Relaxed structures from a DFT study of interstitial H at the Frank partial of vacancy type in Si (Fd-3m)

They can include metastable forms and reference structures, such as a clean host or a free molecule. Learned potentials proposed many of the starting structures, and made any amorphous part.

The defect in the dipole's cell (HSi616, charge -3), relaxed in r2SCAN:
617
Lattice="21.269 -20.057 -2.2998 19.0102 20.057 1.6686 0 0 15.3992" pbc="T T T"
Si 34.039 -6.019 -0.571
Si 34.04 -3.627 -0.576
Si 29.577 -3.15 -0.591
Si 36.274 -2.769 -0.599
Si 31.872 -7.038 -0.537
Si 23.003 -13.39 -0.353
Si 23.043 -11.038 -0.361
Si 29.732 -10.607 -0.442
Si 25.273 -10.172 -0.391
Si 25.31 -7.812 -0.396
Si 20.748 -7.301 -0.357
Si 27.497 -6.812 -0.435
Si 20.737 -4.994 -0.357
Si 27.52 -4.439 -0.43
Si 22.939 -4.22 -0.368
Si 18.605 -1.132 -0.376
Si 18.437 -17.274 -0.32
Si 20.71 -16.523 -0.333
Si 20.747 -14.174 -0.33
Si 16.173 -13.334 -0.289
Si 16.2 -10.968 -0.285
Si 18.484 -10.346 -0.323
Si 18.506 -8.026 -0.334
Si 14.024 -6.881 -0.289
Si 14.04 -4.547 -0.328
Si 16.346 -4.165 -0.345
Si 22.772 -1.939 -0.306
Si 11.762 -9.719 -0.186
Si 11.734 -7.332 -0.157
Si 24.882 -1.115 -0.241
Si 24.694 1.149 -0.224
Si 7.36 -6.061 -0.077
Si 26.919 1.497 -0.117
Si 7.392 -3.645 -0.035
Si 9.661 -2.893 -0.041
Si 0.572 0.392 0.037
Si 2.818 -0.388 0.056
Si 7.308 0.429 0.139
Si 9.543 -0.357 0.249
Si 30.237 0.336 1.238
Si 32.896 -2.803 1.328
Si 13.181 -1.367 1.272
Si 32.819 -0.358 1.253
Si 39.697 -0.374 1.321
Si 37.449 0.4 1.306
Si 30.726 -6.301 1.388
Si 30.724 -3.871 1.358
Si 15.459 -1.133 1.428
Si 30.544 2.888 1.415
Si 32.848 3.617 1.39
Si 32.906 6.047 1.423
Si 26.377 -13.269 1.542
Si 26.416 -10.893 1.529
Si 28.593 -9.889 1.489
Si 28.634 -7.5 1.482
Si 24.154 -7.129 1.536
Si 24.158 -4.793 1.542
Si 26.35 -3.818 1.51
Si 15.42 1.134 1.526
Si 28.552 7.35 1.5
Si 28.523 9.736 1.527
Si 21.862 -17.287 1.588
Si 24.119 -16.496 1.578
Si 17.321 -14.125 1.626
Si 24.149 -14.134 1.568
Si 19.6 -13.421 1.599
Si 19.636 -11.081 1.596
Si 21.894 -10.313 1.568
Si 15.116 -10.093 1.646
Si 21.922 -7.977 1.562
Si 15.116 -7.749 1.63
Si 17.407 -7.239 1.594
Si 17.427 -4.94 1.58
Si 19.647 -4.224 1.572
Si 12.968 -3.654 1.595
Si 19.623 -1.917 1.559
Si 26.237 -1.494 1.622
Si 21.769 -1.149 1.614
Si 17.528 1.956 1.595
Si 23.942 4.182 1.645
Si 26.247 4.573 1.64
Si 26.26 6.905 1.614
Si 24.077 10.976 1.619
Si 24.094 13.337 1.632
Si 12.843 -10.648 1.72
Si 27.804 0.354 1.706
Si 21.702 1.153 1.672
Si 17.341 4.235 1.675
Si 12.751 4.435 1.739
Si 19.545 5.008 1.662
Si 19.535 7.315 1.674
Si 14.973 7.826 1.716
Si 21.777 8.037 1.651
Si 15.013 10.186 1.723
Si 21.794 10.356 1.652
Si 17.242 11.055 1.691
Si 17.278 13.407 1.695
Si 19.533 14.19 1.671
Si 19.564 16.54 1.682
Si 21.836 17.287 1.671
Si 8.417 -7.003 1.832
Si 10.662 -6.375 1.793
Si 10.664 -3.957 1.841
Si 23.849 1.91 1.754
Si 12.787 6.813 1.757
Si 10.565 10.616 1.777
Si 3.976 -3.558 1.919
Si 6.246 -2.812 1.907
Si 10.682 3.142 1.935
Si 6.225 3.647 1.941
Si 6.247 6.039 1.915
Si 8.418 7.047 1.882
Si 6.192 -0.4 2.037
Si 3.957 0.398 1.991
Si 3.993 2.789 1.953
Si 10.556 0.675 2.23
Si 12.601 -0.119 3.138
Si 34.041 -3.615 3.248
Si 36.28 -2.768 3.246
H 31.676 -1.589 3.2
Si 30.305 -0.953 3.227
Si 36.318 -0.378 3.229
Si 34.075 0.392 3.164
Si 31.874 -7.04 3.309
Si 34.037 -6.012 3.277
Si 29.547 -3.245 3.327
Si 34.026 2.806 3.293
Si 36.294 3.568 3.279
Si 29.732 -10.607 3.41
Si 27.487 -6.826 3.421
Si 27.48 -4.46 3.438
Si 16.459 -1.896 3.374
Si 14.21 1.593 3.446
Si 29.619 4.002 3.364
Si 29.628 6.406 3.409
Si 31.873 7.022 3.362
Si 18.443 -17.273 3.529
Si 20.714 -16.523 3.517
Si 20.748 -14.174 3.519
Si 23.004 -13.391 3.496
Si 23.041 -11.04 3.489
Si 18.495 -10.335 3.527
Si 25.271 -10.177 3.459
Si 18.515 -8.015 3.515
Si 25.303 -7.82 3.457
Si 20.759 -7.291 3.492
Si 20.753 -4.982 3.491
Si 14.04 -4.547 3.522
Si 16.347 -4.166 3.504
Si 22.96 -4.208 3.478
Si 22.838 -1.922 3.517
Si 18.603 -1.133 3.471
Si 24.973 -1.12 3.545
Si 18.536 1.168 3.524
Si 25.171 7.772 3.542
Si 25.17 10.115 3.536
Si 27.446 10.667 3.469
Si 16.195 -13.316 3.56
Si 16.211 -10.954 3.564
Si 14.025 -6.881 3.56
Si 20.679 1.936 3.581
Si 27.327 3.665 3.563
Si 13.951 3.879 3.638
Si 20.644 4.243 3.581
Si 16.142 4.831 3.61
Si 22.865 4.957 3.572
Si 16.139 7.16 3.631
Si 22.881 7.256 3.571
Si 18.37 8.002 3.604
Si 18.392 10.335 3.61
Si 20.649 11.099 3.582
Si 13.907 13.287 3.65
Si 20.68 13.438 3.59
Si 22.957 14.137 3.565
Si 16.133 14.155 3.622
Si 16.155 16.517 3.621
Si 18.413 17.306 3.609
Si 11.763 -9.718 3.663
Si 11.735 -7.331 3.693
Si 24.951 1.142 3.653
Si 11.649 7.51 3.694
Si 11.702 9.896 3.694
Si 13.873 10.912 3.654
Si 7.359 -6.06 3.773
Si 7.391 -3.645 3.814
Si 9.66 -2.893 3.808
Si 27.252 1.347 3.763
Si 9.557 6.313 3.806
Si 2.818 -0.386 3.903
Si 0.573 0.393 3.883
Si 7.359 2.862 3.869
Si 9.533 3.889 3.853
Si 7.304 0.43 3.986
Si 9.54 -0.357 4.096
Si 13.179 -1.368 5.12
Si 30.873 0.394 5.114
Si 30.767 -3.932 5.219
Si 32.934 -2.846 5.199
Si 33.08 -0.407 5.151
Si 39.716 -0.373 5.176
Si 37.474 0.402 5.157
Si 32.905 3.661 5.238
Si 28.593 -9.892 5.343
Si 28.637 -7.505 5.337
Si 30.748 -6.341 5.258
Si 15.457 -1.132 5.276
Si 30.637 2.925 5.251
Si 32.931 6.079 5.272
Si 21.865 -17.288 5.44
Si 24.121 -16.496 5.429
Si 24.15 -14.134 5.419
Si 26.377 -13.27 5.394
Si 19.637 -11.08 5.447
Si 26.416 -10.894 5.38
Si 21.893 -10.317 5.42
Si 21.916 -7.983 5.415
Si 17.409 -7.237 5.443
Si 24.145 -7.144 5.391
Si 17.43 -4.938 5.428
Si 24.135 -4.815 5.405
Si 19.652 -4.222 5.418
Si 26.323 -3.87 5.393
Si 12.967 -3.655 5.444
Si 19.645 -1.914 5.392
Si 21.799 -1.15 5.437
Si 15.418 1.134 5.375
Si 17.527 1.956 5.442
Si 28.554 7.358 5.351
Si 28.523 9.742 5.379
Si 17.33 -14.116 5.478
Si 19.607 -13.418 5.45
Si 15.117 -10.092 5.496
Si 15.118 -7.748 5.48
Si 26.114 -1.573 5.519
Si 21.74 1.152 5.49
Si 17.341 4.236 5.523
Si 23.95 4.175 5.491
Si 26.253 4.561 5.479
Si 19.545 5.009 5.509
Si 26.266 6.897 5.456
Si 19.534 7.317 5.522
Si 21.776 8.038 5.498
Si 21.794 10.357 5.5
Si 24.077 10.977 5.468
Si 17.241 11.056 5.539
Si 24.093 13.338 5.481
Si 17.277 13.408 5.542
Si 19.533 14.192 5.519
Si 19.564 16.541 5.53
Si 21.836 17.289 5.519
Si 12.842 -10.646 5.571
Si 10.661 -6.374 5.642
Si 23.9 1.897 5.554
Si 12.75 4.437 5.587
Si 12.786 6.815 5.606
Si 14.971 7.827 5.564
Si 15.013 10.186 5.571
Si 10.566 10.615 5.626
Si 8.415 -7.002 5.682
Si 10.663 -3.956 5.69
Si 8.417 7.047 5.732
Si 3.976 -3.555 5.768
Si 6.246 -2.811 5.756
Si 27.751 0.122 5.81
Si 3.956 0.399 5.841
Si 3.993 2.79 5.803
Si 10.682 3.143 5.784
Si 6.224 3.647 5.791
Si 6.246 6.039 5.766
Si 6.192 -0.399 5.887
Si 10.553 0.675 6.078
Si 29.738 -0.679 6.863
Si 12.597 -0.121 6.985
Si 34.051 -6.033 7.133
Si 34.069 -3.643 7.115
Si 29.617 -3.153 7.119
Si 36.299 -2.775 7.103
Si 36.378 -0.384 7.095
Si 34.166 0.423 7.074
Si 36.314 3.579 7.133
Si 31.889 -7.062 7.175
Si 16.467 -1.894 7.215
Si 34.049 2.833 7.154
Si 29.628 3.981 7.209
Si 31.873 7.023 7.212
Si 23.007 -13.389 7.348
Si 23.045 -11.037 7.34
Si 29.733 -10.611 7.262
Si 25.275 -10.171 7.311
Si 25.312 -7.811 7.309
Si 20.751 -7.298 7.344
Si 27.503 -6.808 7.274
Si 20.738 -4.99 7.344
Si 27.534 -4.429 7.287
Si 22.94 -4.217 7.335
Si 18.614 -1.133 7.306
Si 14.201 1.593 7.29
Si 29.627 6.397 7.251
Si 27.445 10.669 7.32
Si 18.449 -17.27 7.385
Si 20.719 -16.521 7.37
Si 20.751 -14.172 7.371
Si 16.19 -13.319 7.411
Si 16.207 -10.957 7.414
Si 18.491 -10.339 7.377
Si 18.509 -8.02 7.366
Si 14.025 -6.88 7.41
Si 14.041 -4.546 7.371
Si 16.348 -4.164 7.351
Si 22.778 -1.935 7.382
Si 24.891 -1.117 7.437
Si 18.555 1.169 7.358
Si 20.705 1.934 7.405
Si 27.322 3.671 7.407
Si 20.644 4.241 7.426
Si 22.865 4.953 7.414
Si 22.883 7.254 7.415
Si 25.173 7.767 7.385
Si 25.171 10.113 7.382
Si 20.647 11.101 7.43
Si 20.679 13.44 7.438
Si 22.956 14.14 7.413
Si 11.763 -9.717 7.513
Si 11.734 -7.33 7.542
Si 24.856 1.149 7.527
Si 13.949 3.88 7.486
Si 16.14 4.832 7.457
Si 16.137 7.162 7.479
Si 11.65 7.509 7.545
Si 18.367 8.004 7.451
Si 11.703 9.895 7.545
Si 18.391 10.337 7.458
Si 13.874 10.911 7.502
Si 13.911 13.286 7.495
Si 16.136 14.154 7.472
Si 16.16 16.516 7.467
Si 18.417 17.308 7.459
Si 7.359 -6.058 7.622
Si 7.391 -3.643 7.664
Si 9.66 -2.893 7.658
Si 0.583 0.393 7.74
Si 27.137 1.374 7.679
Si 7.36 2.861 7.72
Si 9.533 3.888 7.704
Si 9.557 6.312 7.656
Si 2.825 -0.387 7.758
Si 7.305 0.43 7.838
Si 9.542 -0.356 7.948
Si 30.744 0.362 8.827
Si 32.988 -0.414 8.933
Si 32.931 -2.851 9.033
Si 13.185 -1.367 8.967
Si 39.728 -0.376 9.035
Si 37.491 0.404 9.027
Si 30.739 -6.314 9.09
Si 30.757 -3.886 9.052
Si 15.465 -1.132 9.12
Si 30.623 2.908 9.094
Si 32.894 3.66 9.09
Si 32.925 6.078 9.123
Si 26.377 -13.27 9.244
Si 26.417 -10.894 9.231
Si 28.594 -9.89 9.192
Si 28.641 -7.503 9.187
Si 24.144 -7.144 9.24
Si 24.139 -4.814 9.25
Si 26.331 -3.866 9.229
Si 19.612 -1.918 9.248
Si 15.416 1.134 9.212
Si 28.553 7.351 9.197
Si 28.523 9.738 9.226
Si 21.866 -17.288 9.293
Si 24.121 -16.496 9.28
Si 17.323 -14.122 9.329
Si 24.15 -14.135 9.27
Si 19.602 -13.422 9.3
Si 19.634 -11.083 9.298
Si 21.891 -10.319 9.269
Si 15.113 -10.096 9.347
Si 21.914 -7.985 9.264
Si 15.113 -7.751 9.33
Si 17.404 -7.241 9.293
Si 17.422 -4.942 9.279
Si 19.641 -4.225 9.27
Si 12.968 -3.654 9.294
Si 21.756 -1.151 9.299
Si 21.697 1.151 9.349
Si 17.524 1.956 9.271
Si 23.939 4.185 9.341
Si 26.246 4.565 9.328
Si 26.262 6.9 9.305
Si 21.774 8.04 9.341
Si 21.792 10.359 9.346
Si 24.075 10.981 9.311
Si 24.092 13.341 9.327
Si 12.838 -10.649 9.421
Si 26.085 -1.574 9.378
Si 23.842 1.912 9.429
Si 17.338 4.236 9.368
Si 12.751 4.435 9.438
Si 19.541 5.01 9.352
Si 19.532 7.318 9.367
Si 14.972 7.826 9.415
Si 15.014 10.186 9.421
Si 17.242 11.055 9.39
Si 17.279 13.407 9.393
Si 19.535 14.191 9.37
Si 19.566 16.54 9.381
Si 21.838 17.288 9.371
Si 8.416 -7.002 9.53
Si 10.662 -6.374 9.492
Si 10.664 -3.956 9.54
Si 12.787 6.813 9.456
Si 10.571 10.6 9.485
Si 3.977 -3.558 9.62
Si 6.246 -2.812 9.607
Si 10.683 3.141 9.634
Si 6.225 3.646 9.642
Si 6.247 6.037 9.616
Si 8.417 7.044 9.584
Si 6.195 -0.4 9.739
Si 27.7 0.135 9.687
Si 3.961 0.398 9.694
Si 3.994 2.789 9.654
Si 10.559 0.674 9.929
Si 29.717 -0.662 10.687
Si 12.607 -0.119 10.835
Si 36.29 -2.773 10.95
Si 36.324 -0.381 10.927
Si 34.081 0.41 10.893
Si 31.88 -7.045 11.011
Si 34.045 -6.026 10.978
Si 34.058 -3.633 10.963
Si 29.602 -3.136 10.964
Si 34.031 2.824 11.002
Si 36.302 3.572 10.983
Si 29.734 -10.611 11.109
Si 27.502 -6.803 11.12
Si 27.527 -4.423 11.133
Si 16.457 -1.897 11.07
Si 14.218 1.593 11.142
Si 29.618 3.97 11.058
Si 29.621 6.39 11.1
Si 31.866 7.021 11.063
Si 18.437 -17.274 11.235
Si 20.711 -16.525 11.219
Si 20.746 -14.175 11.221
Si 23.004 -13.39 11.197
Si 23.043 -11.038 11.19
Si 18.487 -10.342 11.227
Si 25.274 -10.17 11.159
Si 18.505 -8.023 11.216
Si 25.312 -7.81 11.157
Si 20.747 -7.301 11.193
Si 20.735 -4.993 11.192
Si 14.037 -4.548 11.221
Si 16.343 -4.167 11.203
Si 22.937 -4.22 11.181
Si 22.751 -1.939 11.232
Si 18.6 -1.133 11.168
Si 18.51 1.168 11.203
Si 20.646 1.939 11.247
Si 25.163 7.785 11.225
Si 25.167 10.124 11.226
Si 27.444 10.669 11.167
Si 16.184 -13.323 11.261
Si 16.203 -10.961 11.264
Si 14.022 -6.883 11.261
Si 24.857 -1.118 11.286
Si 27.308 3.677 11.257
Si 13.952 3.878 11.336
Si 20.633 4.246 11.273
Si 16.143 4.829 11.307
Si 22.851 4.967 11.261
Si 16.14 7.159 11.33
Si 22.874 7.265 11.263
Si 18.37 8 11.302
Si 18.393 10.335 11.309
Si 20.649 11.098 11.28
Si 20.68 13.438 11.289
Si 22.958 14.137 11.264
Si 16.141 14.15 11.326
Si 16.168 16.511 11.326
Si 18.423 17.305 11.313
Si 11.76 -9.72 11.364
Si 11.733 -7.333 11.393
Si 24.818 1.148 11.378
Si 11.651 7.503 11.398
Si 11.708 9.886 11.401
Si 13.877 10.904 11.356
Si 13.918 13.278 11.353
Si 7.359 -6.061 11.472
Si 7.392 -3.645 11.514
Si 9.661 -2.893 11.507
Si 27.094 1.385 11.548
Si 9.558 6.309 11.507
Si 2.827 -0.388 11.611
Si 0.586 0.393 11.597
Si 7.36 2.86 11.57
Si 9.534 3.886 11.554
Si 7.308 0.429 11.688
Si 9.544 -0.357 11.797
Si 30.718 0.357 12.686
Si 13.183 -1.367 12.82
Si 32.962 -0.413 12.795
Si 30.736 -6.31 12.934
Si 30.746 -3.882 12.897
Si 32.92 -2.849 12.885
Si 39.7 -0.374 12.875
Si 37.449 0.399 12.87
Si 32.879 3.655 12.941
Si 28.594 -9.891 13.037
Si 28.641 -7.503 13.031
Si 15.461 -1.132 12.977
Si 30.606 2.903 12.952
Si 32.918 6.072 12.972
Si 28.547 7.352 13.045
Si 21.862 -17.288 13.14
Si 24.119 -16.497 13.128
Si 24.149 -14.134 13.118
Si 19.597 -13.424 13.15
Si 26.376 -13.269 13.092
Si 19.632 -11.085 13.147
Si 26.416 -10.894 13.078
Si 21.889 -10.32 13.118
Si 21.912 -7.986 13.113
Si 17.402 -7.243 13.144
Si 24.142 -7.143 13.087
Si 17.422 -4.944 13.129
Si 24.135 -4.813 13.096
Si 19.641 -4.227 13.12
Si 26.322 -3.858 13.074
Si 12.968 -3.654 13.145
Si 19.615 -1.92 13.105
Si 15.423 1.134 13.075
Si 17.532 1.956 13.143
Si 26.248 6.93 13.141
Si 28.521 9.738 13.075
Si 17.318 -14.126 13.178
Si 15.11 -10.099 13.197
Si 15.112 -7.754 13.18
Si 26.053 -1.568 13.217
Si 21.759 -1.15 13.161
Si 21.632 1.15 13.18
Si 23.755 1.927 13.239
Si 17.339 4.235 13.222
Si 23.922 4.196 13.184
Si 26.221 4.607 13.153
Si 19.543 5.008 13.209
Si 19.534 7.316 13.222
Si 21.776 8.038 13.198
Si 21.793 10.357 13.2
Si 24.076 10.976 13.166
Si 17.244 11.053 13.242
Si 24.094 13.337 13.18
Si 17.281 13.405 13.247
Si 19.536 14.189 13.222
Si 19.568 16.539 13.235
Si 21.839 17.287 13.223
Si 12.836 -10.655 13.271
Si 10.661 -6.374 13.343
Si 12.753 4.433 13.289
Si 12.79 6.81 13.308
Si 14.975 7.823 13.266
Si 15.017 10.182 13.273
Si 10.567 10.61 13.327
Si 8.416 -7.003 13.381
Si 10.664 -3.956 13.39
Si 8.417 7.044 13.432
Si 3.978 -3.559 13.47
Si 6.248 -2.813 13.457
Si 27.647 0.147 13.532
Si 3.962 0.398 13.545
Si 3.994 2.789 13.504
Si 10.684 3.141 13.484
Si 6.225 3.646 13.492
Si 6.247 6.037 13.466
Si 6.196 -0.401 13.589
Si 10.557 0.675 13.779
Si 29.649 -0.695 14.518
Si 12.603 -0.12 14.687
Si 36.285 -0.378 14.779
Si 34.034 0.408 14.772
Si 34.017 2.815 14.849
Si 36.289 3.568 14.832
Si 16.46 -1.895 14.924
Si 29.593 3.973 14.913
Si 29.613 6.388 14.946
Si 31.86 7.012 14.914
Si 14.212 1.592 14.995
Si 27.445 10.666 15.018
Si 18.539 1.17 15.075
Si 20.684 1.936 15.132
Si 27.275 3.748 15.071
Si 20.639 4.243 15.13
Si 22.858 4.96 15.122
Si 22.88 7.259 15.12
Si 25.17 7.772 15.09
Si 25.169 10.115 15.084
Si 20.65 11.098 15.133
Si 20.681 13.437 15.141
Si 22.959 14.136 15.115
Si 13.953 3.878 15.188
Si 16.143 4.829 15.16
Si 16.14 7.159 15.182
Si 11.65 7.509 15.245
Si 18.371 8 15.154
Si 11.704 9.895 15.245
Si 18.394 10.334 15.161
Si 13.875 10.908 15.203
Si 13.911 13.284 15.201
Si 16.135 14.154 15.174
Si 16.157 16.516 15.178
Si 18.415 17.307 15.161
Si 7.361 2.861 15.419
Si 9.534 3.888 15.403
Si 9.559 6.311 15.355
